Q: What does PET-MAD-S 1.6 (machine-learned potential) give for AgCuSiTe4Zn (I-4)?
A: The wavenumber of the lowest-lying optical phonon at the Brillouin zone centre (negative if imaginary) is 46.95 1/cm.

Task: estimate the rVV10 result for C48H20I4 (P-1).
Answer: wavenumber of the lowest-lying optical phonon at the Brillouin zone centre (negative if imaginary) 19.57 1/cm

Task: estimate the GGA-PBEsol result for V3In (Cmcm).
Answer: wavenumber of the lowest-lying optical phonon at the Brillouin zone centre (negative if imaginary) 81.33 1/cm

Q: What does PET-OMat-S (machine-learned potential) give for BaInO6SrV (F-43m)?
A: The wavenumber of the lowest-lying optical phonon at the Brillouin zone centre (negative if imaginary) is -91.78 1/cm.

Q: What does SevenNet-0 (machine-learned potential) give for Ag2GeTe3 (Cmc21)?
A: The wavenumber of the lowest-lying optical phonon at the Brillouin zone centre (negative if imaginary) is 23.05 1/cm.

Task: estimate the GGA-PBEsol result for Hf5W2 (R-3m).
Answer: wavenumber of the lowest-lying optical phonon at the Brillouin zone centre (negative if imaginary) -31.28 1/cm

Task: estimate the SevenNet-l3i5 (machine-learned potential) result for Zr3Fe2Cu (P4/mmm).
Answer: wavenumber of the lowest-lying optical phonon at the Brillouin zone centre (negative if imaginary) 58.52 1/cm

Q: What does GGA-PBEsol give for Ga6MoNb (P4/mmm)?
A: The wavenumber of the lowest-lying optical phonon at the Brillouin zone centre (negative if imaginary) is 88.09 1/cm.

Task: estimate the MACE-MPA-0 (machine-learned potential) result for MgO4Y2 (Cmce).
Answer: wavenumber of the lowest-lying optical phonon at the Brillouin zone centre (negative if imaginary) -146.3 1/cm

Task: estimate the PET-OMat-S (machine-learned potential) result for AlGeW (I4mm).
Answer: wavenumber of the lowest-lying optical phonon at the Brillouin zone centre (negative if imaginary) 187.3 1/cm

Task: estimate the SevenNet-l3i5 (machine-learned potential) result for Au3CuIn3Ni3 (P3m1).
Answer: wavenumber of the lowest-lying optical phonon at the Brillouin zone centre (negative if imaginary) 37.56 1/cm

Task: estimate the PET-OMAD-S (machine-learned potential) result for ordered Sn0.25Ge0.25Si0.5O2 (P3).
Answer: wavenumber of the lowest-lying optical phonon at the Brillouin zone centre (negative if imaginary) -69.30 1/cm